Calculated properties

| Crystal | Symmetry | Method | Remark | Result |
|---|---|---|---|---|
| FrMgBr3 | P63/mmc | HSE06 | - | computed Eg^dir 5.30 eV; computed band gap including spin-orbit coupling 5.22 eV; computed lowest direct energy gap with spin–orbit effects 5.22 eV |
| CrCu₄S₄ | I4̄2m, no. 121 | HSE06 | - | computed Eg^dir 0.98 eV |
| YbICl₂ | C2/m, no. 12 | HSE06 | - | computed Eg^dir 1.01 eV |
| CePuBr6 | C2/m | HSE06 | - | computed Eg^dir 3.42 eV |
| NpLaCaO₆ | P3̄1c, no. 163 | r²SCAN | - | computed Eg^dir 1.34 eV; computed band gap including spin-orbit coupling 1.06 eV |
| FeCuLuBaO₅ | P4mm, no. 99 | r²SCAN+U | - | computed Eg^dir 1.79 eV |
| C₁₇H₁₁ClO₂ | P2₁, no. 4 | r²SCAN+rVV10 | - | computed Eg^dir 2.40 eV |
| C₁₂H₁₁N₃O₂ | P1̄, no. 2 | HSE06 | - | computed Eg^dir 3.63 eV; computed band gap including spin-orbit coupling 3.61 eV |
| RbLiNpCl6 | P-31c | r²SCAN+rVV10 | - | computed Eg^dir 1.89 eV; computed band gap including spin-orbit coupling 1.62 eV |
| BaNiS₂O₈ | C2/m, no. 12 | HSE06 | - | computed Eg^dir 5.79 eV |
| CrBa₂Cl₆ | P2₁/c, no. 14 | HSE06 | - | computed Eg^dir 3.44 eV |
| BeZnTe₂ | Cm, no. 8 | HSE06 | - | computed Eg^dir 2.99 eV; computed band gap including spin-orbit coupling 2.47 eV; computed lowest direct energy gap with spin–orbit effects 2.78 eV |
| ScNiSr₃O₆ | C2/c, no. 15 | HSE06 | - | computed Eg^dir 2.37 eV |
| Ba2LuSbO6 | Fm-3m | HSE06 | - | computed Eg^dir 5.41 eV; computed band gap including spin-orbit coupling 5.41 eV; computed lowest direct energy gap with spin–orbit effects 5.41 eV |
| VCrCsI₆ | P312, no. 149 | HSE06 | - | computed Eg^dir 1.66 eV; computed band gap including spin-orbit coupling 1.63 eV |
| Mg₂La₃Sb₃O₁₄ | R3̄m, no. 166 | HSE06 | - | computed Eg^dir 4.64 eV; computed band gap including spin-orbit coupling 4.57 eV; computed lowest direct energy gap with spin–orbit effects 4.57 eV |
| TeSe₂ | R3̄m, no. 166 | HSE06 | - | computed Eg^dir 0.90 eV; computed band gap including spin-orbit coupling 0.32 eV; computed lowest direct energy gap with spin–orbit effects 0.73 eV |
| InTiIrO6 | P42nm | HSE06 | - | computed Eg^dir 1.64 eV |
| NpBa₂Li₂S₅ | C2/m, no. 12 | HSE06 | - | computed Eg^dir 2.73 eV |
| CeLaCs₂Se₄ | P3̄m1, no. 164 | r²SCAN+rVV10 | - | computed Eg^dir 0.96 eV |
| Eu7H12Br2 | P-6 | HSE06 | - | computed Eg^dir 2.39 eV |
| ZrYO₃ | C2, no. 5 | HSE06 | - | computed Eg^dir 1.23 eV; computed band gap including spin-orbit coupling 1.20 eV |
| YLaLi₂Te₄ | P2/m, no. 10 | HSE06 | - | computed Eg^dir 1.56 eV; computed band gap including spin-orbit coupling 1.30 eV; computed lowest direct energy gap with spin–orbit effects 1.31 eV |
| Zn₂Ag₃F₈ | C2/m, no. 12 | HSE06 | - | computed Eg^dir 0.77 eV |
| Wadsley–Roth VNb₉O₂₅ | - | HSE06 | - | computed Eg^dir 3.72 eV; computed band gap including spin-orbit coupling 3.51 eV |
| C₄H₁₀N₈NiS₂ | C2/c, no. 15 | HSE06 | - | computed Eg^dir 4.30 eV; computed band gap including spin-orbit coupling 4.28 eV |
| C₉H₁₃Cl₃N₂O | P1̄, no. 2 | HSE06 | - | computed Eg^dir 4.22 eV; computed band gap including spin-orbit coupling 4.20 eV |
| K4MnO4 | P-1 | HSE06 | - | computed Eg^dir 2.49 eV |
| C₄H₂₂Cl₃O₁₀Pr | P1̄, no. 2 | HSE06 | 4f levels left out | computed Eg^dir 6.82 eV |
| C₈H₂₄FeGe₄N₂S₁₀ | I4̄, no. 82 | HSE06 | - | computed Eg^dir 3.12 eV |
| K5(PO4)F2 | Amm2 | HSE06 | - | computed Eg^dir 5.38 eV; computed band gap including spin-orbit coupling 5.37 eV |
| SnZnAg₂TeS₃ | Cm, no. 8 | HSE06 | - | computed Eg^dir 0.91 eV; computed band gap including spin-orbit coupling 0.89 eV; computed lowest direct energy gap with spin–orbit effects 0.89 eV |